Computed values

| Formula | Space group | System | Functional | Energy relative to the unstrained cell [meV/atom] | Uniaxial stress, positive in tension [GPa] |
|---|---|---|---|---|---|
| scandium indium nitride Sc5In2N7 | Immm | uniaxial [100] strain of -0.8% | PET-OMAD-S (machine-learned potential) | 0.823 | -2.844 |